Relaxed structures from a DFT study of S on P's site next to a vacancy of Ga in GaP (F-43m)

They can include metastable forms and reference structures, such as a clean host or a free molecule. Learned potentials proposed many of the starting structures, and made any amorphous part.

A periodic cell (Ga127P127S, net moment 2 μB), relaxed in DD-r2SCAN (10.7% exact exchange):
255
Lattice="-10.8878 10.8878 10.8878 10.8878 -10.8878 10.8878 10.8878 10.8878 -10.8878" pbc="T T T"
P 9.546 12.225 -9.52
Ga 8.204 10.831 -8.157
P 6.796 6.796 -6.796
P 12.163 6.833 -6.834
P 9.558 9.437 -6.838
P 6.825 12.227 -6.812
Ga 10.878 5.456 -5.456
Ga 8.178 8.158 -5.457
Ga 13.554 8.159 -5.482
Ga 10.879 10.831 -5.484
Ga 16.32 5.448 -5.448
Ga 5.451 10.884 -5.446
Ga 8.169 13.598 -5.448
Ga 5.444 16.328 -5.443
P 6.803 4.082 -4.082
P 12.243 4.086 -4.086
P 17.686 4.086 -4.086
P 9.517 6.796 -4.075
P 14.949 6.812 -4.104
P 6.808 9.522 -4.087
P 12.246 9.525 -4.082
P 4.086 12.248 -4.084
P 9.533 12.227 -4.104
P 6.807 14.965 -4.086
P 4.081 17.692 -4.08
Ga 5.445 2.724 -2.724
Ga 10.886 2.723 -2.723
Ga 16.333 2.722 -2.721
Ga 8.163 5.442 -2.717
Ga 13.605 5.446 -2.729
Ga 5.445 8.165 -2.723
Ga 10.882 8.161 -2.726
Ga 2.722 10.889 -2.722
Ga 8.167 10.884 -2.73
Ga 5.443 13.611 -2.721
Ga 2.718 16.345 -2.706
P 1.378 1.374 -1.374
P 6.813 1.366 -1.365
P 12.249 1.362 -1.361
P 17.695 1.358 -1.358
P 4.087 4.091 -1.365
P 9.528 4.082 -1.358
P 14.969 4.084 -1.365
P 1.358 6.807 -1.36
P 6.804 6.806 -1.358
P 12.248 6.805 -1.362
P 4.083 9.528 -1.361
P 9.526 9.527 -1.362
P 1.361 12.25 -1.36
P 6.806 12.248 -1.365
P 4.08 14.973 -1.358
P 1.354 17.712 -1.336
Ga 0.032 0.017 -0.017
Ga 5.459 0.006 -0.006
Ga 10.888 0 0
Ga 16.333 -0.004 0.004
Ga 2.728 2.737 -0.006
Ga 8.17 2.724 0.002
Ga 13.61 2.723 -0.001
Ga 19.066 2.706 0.004
Ga 5.445 5.449 0.002
Ga 10.889 5.445 0
Ga 16.335 5.438 -0.002
Ga 2.721 8.167 0
Ga 8.166 8.168 0
Ga 5.444 10.889 -0.001
Ga 10.885 10.888 -0.001
Ga 2.718 13.612 0.004
Ga 8.159 13.613 -0.002
Ga 5.428 16.344 0.003
Ga -0.01 16.373 0.058
S 1.379 -1.343 1.343
P 4.096 1.375 1.343
P 6.806 -1.36 1.361
P 12.249 -1.361 1.361
P 17.692 -1.364 1.364
P 9.528 1.361 1.363
P 14.971 1.36 1.361
P 1.361 4.085 1.361
P 6.807 4.086 1.361
P 12.249 4.082 1.362
P 4.082 6.807 1.363
P 9.527 6.806 1.361
P 1.361 9.528 1.361
P 6.804 9.528 1.362
P -1.362 12.25 1.361
P 4.081 12.25 1.361
P 1.358 14.97 1.363
P 4.059 17.713 1.368
P -1.327 17.728 1.454
Ga 5.442 -2.72 2.72
Ga 10.887 -2.721 2.722
Ga 16.335 -2.727 2.727
Ga 2.739 0.017 2.689
Ga 8.167 0.001 2.724
Ga 13.61 0.001 2.725
Ga 0.002 2.72 2.72
Ga 5.449 2.728 2.724
Ga 10.888 2.723 2.725
Ga 16.343 2.708 2.722
Ga -2.722 5.441 2.722
Ga 2.722 5.445 2.724
Ga 8.168 5.446 2.724
Ga 13.614 5.439 2.722
Ga 0 8.166 2.721
Ga 5.444 8.167 2.725
Ga 10.888 8.167 2.722
Ga -2.722 10.888 2.72
Ga 2.722 10.889 2.725
Ga 8.161 10.892 2.722
Ga -0.006 13.614 2.727
Ga 5.43 13.622 2.722
Ga -2.709 16.346 2.729
Ga 2.666 16.369 2.729
P 6.8 -4.081 4.082
P 12.248 -4.082 4.082
P 4.059 -1.367 4.063
P 9.527 -1.359 4.086
P 14.971 -1.361 4.083
P 1.354 1.337 4.063
P 6.802 1.36 4.084
P 12.249 1.364 4.087
P -1.36 4.079 4.082
P 4.082 4.081 4.084
P 9.526 4.083 4.086
P 14.978 4.075 4.083
P -4.083 6.802 4.083
P 1.362 6.805 4.086
P 6.805 6.805 4.086
P 12.25 6.802 4.083
P -1.36 9.527 4.082
P 4.086 9.528 4.087
P 9.524 9.528 4.083
P 1.361 12.25 4.083
P 6.797 12.256 4.083
P -1.371 14.963 4.091
P 4.061 14.992 4.076
Ga 10.885 -5.442 5.442
Ga 16.326 -5.446 5.446
Ga 8.162 -2.721 5.443
Ga 13.609 -2.72 5.444
Ga 5.428 -0.003 5.432
Ga 10.887 0.005 5.449
Ga 2.718 2.706 5.431
Ga 8.164 2.723 5.448
Ga 0 5.441 5.443
Ga 5.444 5.443 5.448
Ga 10.888 5.445 5.447
Ga -2.72 8.164 5.442
Ga 2.726 8.166 5.449
Ga 8.166 8.166 5.447
Ga 0.002 10.888 5.444
Ga -2.725 13.605 5.446
Ga 2.718 13.617 5.442
Ga 8.162 13.611 5.445
Ga 13.611 2.725 5.45
Ga 5.447 10.89 5.45
P 12.248 -6.802 6.802
P 9.524 -4.083 6.805
P 14.967 -4.082 6.806
P 6.795 -1.359 6.797
P 12.247 -1.36 6.806
P 4.08 1.358 6.803
P 9.527 1.369 6.813
P 1.362 4.073 6.797
P 6.808 4.086 6.811
P 12.25 4.092 6.815
P -1.362 6.802 6.805
P 4.09 6.805 6.813
P 9.528 6.807 6.809
P -4.08 9.527 6.802
P 1.362 9.526 6.806
P 6.813 9.529 6.815
P -1.36 12.246 6.806
P 9.525 12.248 6.808
P 4.081 12.253 6.804
Ga 10.886 -8.16 8.16
Ga 8.162 -5.445 8.165
Ga 13.607 -5.439 8.165
Ga 5.43 -2.721 8.154
Ga 10.885 -2.721 8.166
Ga 2.718 -0.003 8.164
Ga 8.159 0.002 8.163
Ga 0 2.708 8.154
Ga 5.443 2.722 8.165
Ga 10.888 2.735 8.18
Ga -2.724 5.44 8.165
Ga 2.723 5.438 8.163
Ga 8.169 5.448 8.178
Ga -5.439 8.164 8.16
Ga 0.001 8.164 8.165
Ga 5.456 8.166 8.18
Ga 10.89 8.168 8.169
Ga -2.718 10.886 8.165
Ga 2.722 10.889 8.166
Ga 8.178 10.884 8.182
P 9.525 -6.807 9.528
P 6.797 -4.083 9.52
P 4.081 -1.361 9.526
P 9.522 -1.36 9.524
P 1.361 1.36 9.526
P 6.806 1.365 9.528
P -1.361 4.075 9.519
P 4.086 4.084 9.528
P 9.533 4.105 9.55
P -4.086 6.804 9.528
P 1.361 6.801 9.524
P 6.826 6.812 9.549
P -6.792 9.545 9.514
P -1.36 9.525 9.528
P 4.083 9.527 9.528
P 9.546 9.52 9.552
Ga 10.886 -5.443 10.888
Ga 2.722 -2.724 10.887
Ga 8.161 -2.722 10.883
Ga 5.444 0.001 10.887
Ga 10.885 0.001 10.888
Ga 2.722 2.723 10.887
Ga 8.167 2.73 10.892
Ga -0.001 5.439 10.883
Ga 5.451 5.446 10.892
Ga -8.149 8.199 10.871
Ga -2.721 8.164 10.887
Ga 2.722 8.164 10.887
Ga 8.205 8.156 10.946
P 6.813 -6.815 12.247
P 4.085 -4.087 12.248
P 9.524 -4.083 12.248
P 1.361 -1.361 12.248
P 6.803 -1.362 12.248
P -1.366 1.364 12.248
P 4.083 1.362 12.248
P -4.093 4.091 12.247
P 1.359 4.082 12.248
P -1.361 6.802 12.247
P 4.083 6.805 12.249
P 6.808 4.087 12.254
Ga 5.444 -2.724 13.609
Ga 2.721 0 13.609
Ga -0.003 2.723 13.609
Ga 5.445 2.724 13.611
Ga -2.726 5.445 13.61
Ga 2.721 5.445 13.608
P 4.082 -1.363 14.969
P 1.358 1.36 14.969
P 6.804 1.358 14.97
P -1.364 4.083 14.971
P 4.079 4.082 14.97
Ga 2.722 -2.724 16.331
Ga -0.002 0.001 16.331
Ga 5.445 -0.002 16.327
Ga 2.719 2.723 16.327
P 1.361 -1.36 17.691
P 4.087 1.365 17.685
Ga 2.728 0.006 19.039

A periodic cell (Ga127P127S, charge -1, net moment 1 μB), relaxed in DD-r2SCAN (10.7% exact exchange):
255
Lattice="-10.8878 10.8878 10.8878 10.8878 -10.8878 10.8878 10.8878 10.8878 -10.8878" pbc="T T T"
P 9.527 12.245 -9.525
Ga 8.169 10.879 -8.162
P 9.528 9.516 -6.805
P 6.807 12.247 -6.806
Ga 13.585 8.134 -5.468
Ga 5.453 5.45 -5.439
Ga 8.164 8.151 -5.442
Ga 5.445 10.887 -5.443
Ga 10.883 10.878 -5.446
P 6.798 4.082 -4.076
P 17.686 4.085 -4.086
P 4.08 6.809 -4.08
P 9.534 6.78 -4.105
P 14.962 6.798 -4.091
P 6.805 9.526 -4.082
P 12.248 9.515 -4.09
P 9.525 12.245 -4.082
P 4.086 12.251 -4.085
Ga 5.443 2.729 -2.722
Ga 16.334 2.722 -2.719
Ga 8.163 5.449 -2.734
Ga 13.594 5.425 -2.75
Ga 2.722 5.452 -2.716
Ga 10.878 8.148 -2.741
Ga 5.441 8.171 -2.718
Ga 2.718 10.901 -2.718
Ga 8.159 10.886 -2.717
Ga 5.443 13.617 -2.722
Ga 2.726 16.338 -2.712
P 1.359 1.36 -1.358
P 12.249 1.363 -1.359
P 17.695 1.36 -1.358
P 4.078 4.085 -1.355
P 9.526 4.084 -1.367
P 14.967 4.085 -1.367
P 1.36 6.817 -1.351
P 6.804 6.807 -1.36
P 12.248 6.796 -1.374
P 4.08 9.536 -1.358
P 9.528 9.52 -1.368
P 6.798 12.25 -1.355
P 1.381 12.272 -1.361
P 4.089 14.97 -1.367
P 1.356 17.686 -1.355
Ga 10.888 0.002 0.001
Ga 16.34 -0.005 0.008
Ga 2.72 2.721 0.003
Ga 8.167 2.725 -0.006
Ga 13.612 2.723 0
Ga -0.001 5.449 0.002
Ga 5.442 5.448 -0.001
Ga 10.886 5.443 -0.006
Ga 2.721 8.185 0.012
Ga 8.162 8.169 -0.001
Ga 13.608 8.161 -0.009
Ga 0.023 10.935 0.011
Ga 5.424 10.902 0.016
Ga 10.885 10.884 -0.005
Ga 8.159 13.612 0.002
Ga 2.669 13.7 0.04
Ga 5.431 16.337 -0.003
Ga 2.723 19.039 -0.001
Ga 0.003 21.767 0.004
Ga 0.068 16.275 0.061
P 12.247 -1.359 1.363
P 4.083 1.358 1.36
P 9.524 1.361 1.361
P 14.973 1.361 1.362
P 1.358 4.085 1.363
P 6.804 4.083 1.36
P 12.25 4.085 1.361
P -1.36 6.813 1.363
P 4.082 6.81 1.364
P 9.526 6.806 1.358
P 6.802 9.533 1.361
P 12.249 9.524 1.356
P 1.361 9.553 1.382
P 4.056 12.273 1.363
P 1.223 14.819 1.444
P 6.798 14.972 1.361
P -1.358 17.662 1.365
P 4.06 17.668 1.369
P 1.36 20.404 1.363
Ga 2.621 16.248 2.64
Ga 10.885 -2.723 2.723
Ga 16.34 -2.729 2.731
Ga 2.719 -0.01 2.718
Ga 8.16 -0.004 2.72
Ga 13.61 0.001 2.725
Ga 0 2.719 2.723
Ga 5.442 2.72 2.719
Ga 10.888 2.722 2.722
Ga 16.334 2.723 2.724
Ga -2.721 5.449 2.722
Ga 2.721 5.446 2.722
Ga 8.167 5.443 2.721
Ga 13.612 5.447 2.722
Ga 0.001 8.176 2.724
Ga 5.45 8.165 2.722
Ga 10.888 8.165 2.72
Ga -2.712 10.935 2.746
Ga 2.745 10.89 2.748
Ga 8.166 10.89 2.723
Ga 5.433 13.608 2.724
Ga -0.005 19.025 2.718
Ga -2.662 16.275 2.791
P -1.279 14.819 3.946
P 12.248 -4.082 4.084
P 4.075 -1.373 4.083
P 9.521 -1.364 4.084
P 14.971 -1.361 4.083
P 1.36 1.356 4.083
P 6.8 1.358 4.083
P 12.248 1.363 4.084
P -1.36 4.085 4.081
P 4.082 4.083 4.082
P 9.527 4.083 4.084
P 14.975 4.088 4.084
P -4.074 6.817 4.083
P 1.361 6.809 4.084
P 6.808 6.804 4.084
P 12.249 6.806 4.083
P 4.096 9.521 4.097
P 9.528 9.528 4.082
P -1.341 9.553 4.084
S 1.376 12.223 4.099
P -4.083 12.272 4.104
P 6.806 12.251 4.084
P 4.046 14.958 4.059
P -4.078 17.686 4.078
P 1.346 17.653 4.068
Ga -0.083 16.247 5.344
Ga 10.887 -5.44 5.447
Ga 8.156 -2.727 5.443
Ga 13.609 -2.719 5.447
Ga 5.437 -0.008 5.441
Ga 10.884 0.001 5.445
Ga -2.72 2.721 5.443
Ga 2.72 2.719 5.442
Ga 8.163 2.72 5.444
Ga 13.61 2.727 5.448
Ga 0 5.446 5.444
Ga 5.446 5.441 5.445
Ga 10.89 5.443 5.448
Ga -5.438 5.452 5.444
Ga -2.711 8.185 5.444
Ga 8.172 8.165 5.445
Ga -5.441 10.901 5.441
Ga 2.727 13.59 5.45
Ga -2.683 13.7 5.392
Ga 5.415 16.312 5.429
Ga 2.727 8.161 5.45
Ga 0.025 10.89 5.468
Ga 5.458 10.886 5.452
P 12.249 -6.8 6.81
P 9.525 -4.077 6.81
P 6.803 -1.36 6.808
P 12.249 -1.356 6.806
P 4.082 1.358 6.804
P 9.526 1.364 6.805
P -4.078 4.085 6.801
P 1.36 4.083 6.804
P 6.806 4.084 6.806
P 12.251 4.086 6.809
P -6.803 6.809 6.803
P -1.359 6.81 6.804
P 4.087 6.801 6.81
P 9.529 6.807 6.805
P -4.081 9.536 6.803
P 1.374 9.521 6.819
P 6.812 9.523 6.811
P 4.089 12.238 6.812
P -6.808 12.251 6.809
P -1.359 12.273 6.779
P 1.336 14.958 6.769
Ga -2.706 10.902 8.147
Ga 10.889 -8.165 8.169
Ga 8.161 -5.441 8.165
Ga 5.437 -2.727 8.159
Ga 10.888 -2.71 8.172
Ga 2.718 -0.008 8.159
Ga 8.166 0.007 8.171
Ga -0.003 2.72 8.165
Ga 5.443 2.723 8.166
Ga 10.883 2.726 8.176
Ga -2.723 5.448 8.165
Ga 2.722 5.441 8.169
Ga 8.174 5.443 8.171
Ga -5.441 8.171 8.164
Ga 0 8.165 8.173
Ga 5.45 8.162 8.173
Ga 10.896 8.159 8.175
Ga -8.165 10.887 8.167
Ga 2.729 10.886 8.18
Ga 8.173 10.883 8.175
Ga 0.001 13.608 8.156
P 9.525 -6.801 9.527
P 6.806 -4.074 9.529
P 4.086 -1.36 9.526
P 9.535 -1.341 9.541
P 1.36 1.358 9.523
P 6.809 1.37 9.532
P -1.363 4.083 9.526
P 4.083 4.084 9.529
P 9.539 4.104 9.529
P -4.083 6.807 9.527
P 1.361 6.804 9.531
P 6.808 6.803 9.531
P -6.805 9.526 9.528
P -1.362 9.533 9.525
P 4.088 9.523 9.535
P 9.528 9.519 9.533
P -4.078 12.25 9.52
Ga 8.168 -8.166 10.891
Ga 5.442 -5.441 10.884
Ga 8.169 -2.706 10.892
Ga 5.448 0.007 10.889
Ga 2.721 2.72 10.886
Ga 8.168 2.766 10.891
Ga -0.002 5.443 10.89
Ga 5.449 5.443 10.897
Ga 8.184 8.142 10.906
Ga -2.724 8.169 10.885
Ga 2.723 8.165 10.895
Ga -5.44 10.886 10.882
P 6.805 -6.801 12.248
P 4.087 -4.077 12.248
P -1.361 1.361 12.247
P 4.082 1.364 12.249
P 9.497 1.37 12.219
P 1.361 4.083 12.249
P -1.364 6.806 12.249
P 6.818 -1.341 12.258
P 6.806 4.104 12.262
P 4.082 6.807 12.252
P -4.09 9.52 12.251
P 6.81 9.519 12.251
Ga 5.449 -2.71 13.611
Ga 2.722 0.001 13.606
Ga -0.001 2.722 13.61
Ga 5.454 2.726 13.606
Ga -2.729 5.443 13.609
Ga 2.725 5.443 13.613
Ga -5.464 8.148 13.601
P 4.083 -1.356 14.972
P 1.362 1.363 14.971
P -1.362 4.085 14.973
P 4.087 4.086 14.973
P -4.096 6.796 14.971
Ga 2.724 -2.719 16.332
Ga 0.002 0.001 16.333
Ga -2.722 2.723 16.335
Ga 2.725 2.727 16.333
P 1.36 -1.361 17.694
P -1.36 1.361 17.696

A periodic cell (Ga127P127S, charge -2), relaxed in DD-r2SCAN (10.7% exact exchange):
255
Lattice="-10.8878 10.8878 10.8878 10.8878 -10.8878 10.8878 10.8878 10.8878 -10.8878" pbc="T T T"
P 9.527 12.245 -9.526
Ga 8.167 10.879 -8.161
P 9.526 9.518 -6.805
P 6.804 12.247 -6.804
Ga 13.586 8.143 -5.467
Ga 5.456 5.45 -5.441
Ga 8.16 8.153 -5.441
Ga 5.437 10.89 -5.437
Ga 10.881 10.879 -5.446
P 4.081 6.809 -4.08
P 9.531 6.802 -4.087
P 14.961 6.799 -4.092
P 6.801 9.528 -4.08
P 12.247 9.521 -4.087
P 9.523 12.247 -4.081
P 4.078 12.25 -4.077
Ga 13.593 5.425 -2.75
Ga 5.448 2.733 -2.73
Ga 16.333 2.72 -2.72
Ga 8.16 5.45 -2.738
Ga 2.72 5.454 -2.715
Ga 5.435 8.174 -2.714
Ga 10.877 8.161 -2.73
Ga 2.698 10.911 -2.698
Ga 8.155 10.889 -2.715
Ga 5.435 13.62 -2.717
Ga 2.724 16.337 -2.709
P 1.361 1.359 -1.361
P 12.248 1.362 -1.363
P 17.694 1.359 -1.359
P 4.08 4.084 -1.359
P 9.526 4.084 -1.371
P 14.965 4.082 -1.367
P 1.358 6.817 -1.353
P 6.801 6.808 -1.36
P 12.246 6.797 -1.373
P 4.073 9.536 -1.355
P 9.525 9.529 -1.359
P 6.792 12.251 -1.353
P 4.078 14.966 -1.358
P 1.353 17.683 -1.351
P 1.352 12.257 -1.333
Ga 10.889 0 -0.002
Ga 16.338 -0.007 0.008
Ga 2.721 2.723 0
Ga 8.168 2.725 -0.009
Ga 13.609 2.72 -0.002
Ga 5.439 5.45 0
Ga 10.884 5.442 -0.009
Ga 16.327 5.444 -0.006
Ga -0.004 5.453 0.002
Ga 2.705 8.194 0.02
Ga 8.159 8.17 0
Ga 13.608 8.159 -0.01
Ga 5.415 10.904 0.02
Ga 8.157 13.613 0.002
Ga 5.427 16.337 -0.005
Ga 2.724 19.041 -0.005
Ga 0.004 21.767 0.002
Ga 2.64 13.701 0.055
Ga 0.07 16.261 0.071
P 6.806 -1.359 1.36
P 12.249 -1.362 1.362
P 4.084 1.359 1.358
P 9.527 1.363 1.36
P 14.971 1.36 1.362
P 1.359 4.084 1.362
P 6.804 4.084 1.359
P 12.246 4.083 1.36
P -1.362 6.815 1.36
P 4.077 6.812 1.362
P 9.525 6.805 1.359
P 14.968 6.803 1.36
P 6.798 9.533 1.362
P 1.336 9.562 1.365
P 4.047 12.274 1.365
P 6.794 14.972 1.36
P -1.356 17.662 1.367
P 4.078 17.69 1.366
P 1.36 20.406 1.361
P -1.241 12.368 1.482
P 1.241 14.85 1.482
Ga 2.64 16.277 2.631
Ga 10.886 -2.723 2.724
Ga 16.341 -2.732 2.733
Ga 2.719 -0.009 2.716
Ga 8.165 0.001 2.721
Ga 13.609 0 2.727
Ga -0.001 2.72 2.722
Ga 5.444 2.72 2.721
Ga 10.887 2.722 2.724
Ga 16.332 2.723 2.724
Ga 2.722 5.446 2.724
Ga 8.167 5.442 2.723
Ga 13.609 5.444 2.721
Ga -2.72 5.453 2.719
Ga 0.001 8.184 2.724
Ga 5.445 8.165 2.724
Ga 10.89 8.165 2.721
Ga 2.723 10.886 2.737
Ga 8.163 10.888 2.724
Ga 5.425 13.608 2.724
Ga -0.003 19.024 2.719
Ga -2.652 16.261 2.793
P -1.241 14.85 3.964
P 12.25 -4.082 4.084
P 4.078 -1.367 4.082
P 9.523 -1.363 4.085
P 14.97 -1.361 4.084
P 1.359 1.357 4.082
P 6.804 1.36 4.085
P 12.247 1.362 4.087
P -1.361 4.084 4.081
P 4.083 4.082 4.084
P 9.527 4.083 4.087
P 14.972 4.086 4.085
P -4.076 6.817 4.081
P 1.36 6.807 4.083
P 6.806 6.803 4.085
P 12.249 6.805 4.085
P 4.087 9.522 4.092
P 9.527 9.526 4.084
P -1.358 9.562 4.058
S 1.38 12.229 4.103
P 6.803 12.25 4.083
P -4.056 12.257 4.075
P 4.047 14.967 4.058
P -4.074 17.683 4.076
P 1.352 17.665 4.075
Ga 10.886 -5.444 5.444
Ga 8.155 -2.729 5.443
Ga 5.437 -0.007 5.442
Ga -2.722 2.723 5.444
Ga 2.721 2.717 5.444
Ga 0.001 5.446 5.444
Ga -5.438 5.454 5.443
Ga -2.703 8.194 5.428
Ga 2.726 8.158 5.449
Ga -5.421 10.911 5.421
Ga 0.014 10.886 5.446
Ga 5.451 10.883 5.449
Ga 2.723 13.595 5.446
Ga 8.163 13.608 5.444
Ga -2.668 13.701 5.362
Ga -0.092 16.277 5.362
Ga 5.415 16.312 5.428
Ga 13.607 -2.716 5.451
Ga 10.881 0.002 5.453
Ga 8.167 2.718 5.453
Ga 13.607 2.728 5.453
Ga 5.45 5.437 5.451
Ga 10.891 5.442 5.453
Ga 8.173 8.159 5.451
P 12.25 -6.802 6.807
P 9.525 -4.085 6.803
P 6.801 -1.363 6.804
P 12.247 -1.356 6.811
P 4.082 1.361 6.805
P 9.526 1.362 6.814
P -4.082 4.084 6.803
P 1.361 4.082 6.806
P 6.809 4.082 6.813
P 12.248 4.083 6.814
P -6.803 6.809 6.804
P -1.361 6.812 6.799
P 4.087 6.8 6.81
P 9.528 6.8 6.813
P -4.078 9.536 6.796
P 1.369 9.522 6.81
P 6.809 9.522 6.81
P 4.087 12.24 6.81
P -6.799 12.25 6.8
P -1.358 12.274 6.77
P -4.081 14.966 6.801
P 1.336 14.967 6.77
P 6.798 14.97 6.799
Ga -2.703 10.904 8.138
Ga 0.001 13.608 8.148
Ga 10.89 -8.164 8.167
Ga 8.159 -5.444 8.162
Ga 5.435 -2.729 8.158
Ga 10.877 -2.713 8.171
Ga 2.719 -0.007 8.16
Ga 8.16 -0.002 8.179
Ga -0.002 2.72 8.167
Ga 5.453 2.711 8.176
Ga 10.884 2.725 8.196
Ga -2.723 5.45 8.162
Ga 2.728 5.437 8.173
Ga 8.186 5.423 8.193
Ga -5.437 8.174 8.158
Ga 0.001 8.165 8.167
Ga 5.454 8.155 8.177
Ga 10.899 8.156 8.176
Ga -8.16 10.89 8.16
Ga 2.726 10.883 8.174
Ga 8.173 10.881 8.173
P 9.525 -6.802 9.527
P 6.802 -4.084 9.524
P 4.081 -1.363 9.523
P 9.531 -1.357 9.53
P 1.362 1.36 9.526
P 6.814 1.368 9.537
P -1.364 4.084 9.527
P 4.091 4.082 9.532
P -4.083 6.808 9.524
P 1.363 6.803 9.529
P 6.812 6.797 9.534
P -6.803 9.528 9.523
P -1.361 9.533 9.52
P 4.087 9.522 9.532
P 9.528 9.519 9.532
P -4.076 12.251 9.515
P 9.532 4.077 9.558
Ga 8.167 -8.166 10.89
Ga 8.16 -2.706 10.882
Ga -0.001 0.001 10.888
Ga 5.456 -0.002 10.882
Ga 10.796 0.082 10.943
Ga 2.73 2.718 10.89
Ga 0 5.442 10.89
Ga 5.471 5.423 10.909
Ga 8.186 8.139 10.909
Ga -2.723 8.17 10.882
Ga 2.728 8.159 10.895
Ga -5.438 10.889 10.878
Ga 8.236 2.651 10.959
P 6.804 -6.803 12.248
P 1.362 -1.363 12.246
P -1.363 1.363 12.249
P 4.091 1.362 12.249
P 1.364 4.083 12.249
P -1.364 6.805 12.248
P 6.807 -1.357 12.254
P 6.835 4.077 12.255
P 4.091 6.8 12.25
P 6.809 9.519 12.25
Ga 8.22 0.082 13.519
Ga 5.448 -2.713 13.599
Ga 2.73 0.002 13.604
Ga 0.001 2.722 13.61
Ga 5.473 2.725 13.607
Ga -2.731 5.442 13.607
Ga 2.73 5.442 13.614
Ga -5.453 8.161 13.599
P 4.088 -1.356 14.97
P 1.364 1.362 14.97
P -1.363 4.083 14.969
P 4.091 4.083 14.97
P -4.095 6.797 14.969
Ga 2.728 -2.716 16.33
Ga 0.004 0.001 16.331
Ga 2.731 2.728 16.33
P 1.361 -1.361 17.693
P -1.361 1.36 17.694
